Calculated properties

## 3C-silicon carbide [F4̄3m, cubic], hafnium-on-carbon substitution (Hf_C), neutral, Hf relaxed off the site, like an interstitial beside a vacancy, 1e20 defects/cm³
PBEsol (partly with r2SCAN force constants) + T-matrix and Boltzmann transport results
remark: the same calculation in r2SCAN missed its lab check; may not be converged in the phonon mesh; from a small supercell, whose images affect the defect strongly
lattice thermal conductivity (LTC) at T = 200 K: 135 W/m-K
lattice thermal conductivity (LTC) at T = 400 K: 98.1 W/m-K
lattice thermal conductivity (LTC) at T = 600 K: 78.6 W/m-K

## cubic diamond (carbon), interstitial silicon (Siᵢ), neutral, 2 unpaired electrons, 1e20 defects/cm³
HSE06 (partly with r2SCAN force constants) + T-matrix and Boltzmann transport results
remark: the same calculation in r2SCAN missed its lab check; leaves out scattering by the defect's spin or reorientation; from a small supercell, whose images affect the defect strongly
lattice thermal conductivity (LTC) at T = 200 K: 1190 W/m-K
lattice thermal conductivity (LTC) at T = 400 K: 484 W/m-K
lattice thermal conductivity (LTC) at T = 600 K: 402 W/m-K

## indium gallium zinc oxide [R3m, rhombohedral], aluminum-on-zinc substitution (Al_Zn), ordered model, charge +1, no free-carrier scattering, 1e20 defects/cm³, averaged over directions
r2SCAN + T-matrix and Boltzmann transport results
remark: this method missed its lab check on dopants that give free carriers; the defect's scattering is probably a little low; the real, disordered material conducts heat much less well
lattice thermal conductivity (LTC) at T = 200 K: 37.6 W/m-K
lattice thermal conductivity (LTC) at T = 400 K: 16.1 W/m-K
lattice thermal conductivity (LTC) at T = 600 K: 10.3 W/m-K

## silicon, interstitial molybdenum (Moᵢ), neutral, 1e20 defects/cm³
PBEsol (partly with r2SCAN force constants) + T-matrix and Boltzmann transport results
remark: the same calculation in r2SCAN missed its lab check; from a small supercell, whose images affect the defect strongly
lattice thermal conductivity (LTC) at T = 200 K: 84.2 W/m-K
lattice thermal conductivity (LTC) at T = 400 K: 46.7 W/m-K
lattice thermal conductivity (LTC) at T = 600 K: 33.3 W/m-K

## cubic boron phosphide, titanium-on-boron substitution (Ti_B), charge +1, Ti relaxed off the site, no free-carrier scattering, 1e20 defects/cm³
r2SCAN + T-matrix and Boltzmann transport results
remark: this method missed its lab check on dopants that give free carriers
lattice thermal conductivity (LTC) at T = 200 K: 240 W/m-K
lattice thermal conductivity (LTC) at T = 400 K: 113 W/m-K
lattice thermal conductivity (LTC) at T = 600 K: 81.6 W/m-K

## gallium(III) nitride, bismuth-on-gallium substitution (Bi_Ga), neutral, 1e20 defects/cm³, averaged over directions
HSE06 (partly with r2SCAN force constants) + T-matrix and Boltzmann transport results
remark: the same calculation in r2SCAN missed its lab check
lattice thermal conductivity (LTC) at T = 200 K: 99.8 W/m-K
lattice thermal conductivity (LTC) at T = 400 K: 65.5 W/m-K
lattice thermal conductivity (LTC) at T = 600 K: 50.2 W/m-K

## gallium(III) arsenide, molybdenum-on-gallium substitution (Mo_Ga), charge -1, no free-carrier scattering, 1e20 defects/cm³
PBEsol (partly with r2SCAN force constants) + T-matrix and Boltzmann transport results
remark: the same calculation in r2SCAN missed its lab check on dopants that give free carriers; the defect's scattering is probably a little low; the change in the bonds probably reaches beyond the atoms calculated; from a small supercell, whose images affect the defect strongly; sensitive to a small gap between the defect's levels
lattice thermal conductivity (LTC) at T = 200 K: 41.9 W/m-K
lattice thermal conductivity (LTC) at T = 400 K: 21.2 W/m-K
lattice thermal conductivity (LTC) at T = 600 K: 13.9 W/m-K

## BN [F-43m], interstitial C, charge +1, 1 unpaired electron, no free-carrier scattering, 1e20 defects/cm³
r2SCAN + T-matrix and Boltzmann transport results
remark: this method missed its lab check on dopants that give free carriers; the defect's scattering is probably a little low; leaves out scattering by the defect's spin or reorientation
lattice thermal conductivity (LTC) at T = 200 K: 715 W/m-K
lattice thermal conductivity (LTC) at T = 400 K: 309 W/m-K
lattice thermal conductivity (LTC) at T = 600 K: 249 W/m-K

## zinc-blende InP [F-43m], Mo on In's site, charge +1, 2 unpaired electrons, no free-carrier scattering, 1e20 defects/cm³
HSE06 (partly with r2SCAN force constants) + T-matrix and Boltzmann transport results
remark: the same calculation in r2SCAN missed its lab check on dopants that give free carriers; the defect's scattering is probably a little low; leaves out scattering by the defect's spin or reorientation
lattice thermal conductivity (LTC) at T = 200 K: 57.2 W/m-K
lattice thermal conductivity (LTC) at T = 400 K: 30.8 W/m-K
lattice thermal conductivity (LTC) at T = 600 K: 20.5 W/m-K

## aluminum nitride, hydrogen-on-nitrogen substitution (H_N), charge +2, no free-carrier scattering, 1e20 defects/cm³, averaged over directions
PBEsol (partly with r2SCAN force constants) + T-matrix and Boltzmann transport results
remark: the same calculation in r2SCAN missed its lab check on dopants that give free carriers; the defect's scattering is probably a little low
lattice thermal conductivity (LTC) at T = 200 K: 225 W/m-K
lattice thermal conductivity (LTC) at T = 400 K: 113 W/m-K
lattice thermal conductivity (LTC) at T = 600 K: 79.1 W/m-K

## zinc-blende GeSi, nickel-on-silicon substitution (Ni_Si), ordered model, neutral, 1e20 defects/cm³
PBEsol (partly with r2SCAN force constants) + T-matrix and Boltzmann transport results
remark: the same calculation in r2SCAN missed its lab check; rough, as its electronic state depends on the k-points; the real, disordered material conducts heat much less well; the force constants are rough; sensitive to a small gap between the defect's levels
lattice thermal conductivity (LTC) at T = 200 K: 28.1 W/m-K
lattice thermal conductivity (LTC) at T = 400 K: 19.6 W/m-K
lattice thermal conductivity (LTC) at T = 600 K: 15.6 W/m-K

## alpha-aluminum oxide [R3̄c, rhombohedral], interstitial arsenic (Asᵢ), charge +3, no free-carrier scattering, 1e20 defects/cm³, averaged over directions
PBEsol (partly with r2SCAN force constants) + T-matrix and Boltzmann transport results
remark: the same calculation in r2SCAN missed its lab check on dopants that give free carriers; the defect's scattering is probably a little low
lattice thermal conductivity (LTC) at T = 200 K: 38.0 W/m-K
lattice thermal conductivity (LTC) at T = 400 K: 18.3 W/m-K
lattice thermal conductivity (LTC) at T = 600 K: 12.9 W/m-K

## magnesia, germanium-on-magnesium substitution (Ge_Mg), neutral, 1e20 defects/cm³
PBEsol (partly with r2SCAN force constants) + T-matrix and Boltzmann transport results
remark: the same calculation in r2SCAN missed its lab check
lattice thermal conductivity (LTC) at T = 200 K: 59.5 W/m-K
lattice thermal conductivity (LTC) at T = 400 K: 31.6 W/m-K
lattice thermal conductivity (LTC) at T = 600 K: 20.9 W/m-K

## c-indium(III) oxide, titanium-on-indium substitution (Ti_In), C2-symmetric In site, charge +1, no free-carrier scattering, 1e20 defects/cm³
r2SCAN + T-matrix and Boltzmann transport results
remark: this method missed its lab check on dopants that give free carriers; the defect's scattering is probably a little low
lattice thermal conductivity (LTC) at T = 200 K: 21.1 W/m-K
lattice thermal conductivity (LTC) at T = 400 K: 9.26 W/m-K
lattice thermal conductivity (LTC) at T = 600 K: 6.18 W/m-K

## c-boron arsenide, antimony-on-boron substitution (Sb_B), charge +1, 1 unpaired electron, no free-carrier scattering, 1e20 defects/cm³
r2SCAN + T-matrix and Boltzmann transport results
remark: this method missed its lab check on dopants that give free carriers; leaves out scattering by the defect's spin or reorientation
lattice thermal conductivity (LTC) at T = 200 K: 128 W/m-K
lattice thermal conductivity (LTC) at T = 400 K: 98.6 W/m-K
lattice thermal conductivity (LTC) at T = 600 K: 83.5 W/m-K

## beta-silicon nitride, tin-on-silicon substitution (Sn_Si), charge -2, Sn relaxed off the site, like an interstitial beside a vacancy, no free-carrier scattering, 1e20 defects/cm³, averaged over directions
PBEsol (partly with r2SCAN force constants) + T-matrix and Boltzmann transport results
remark: the same calculation in r2SCAN missed its lab check on dopants that give free carriers; the defect's scattering is probably a little low; this method makes the pure crystal's conductivity far too high
lattice thermal conductivity (LTC) at T = 200 K: 68.5 W/m-K
lattice thermal conductivity (LTC) at T = 400 K: 44.6 W/m-K
lattice thermal conductivity (LTC) at T = 600 K: 34.1 W/m-K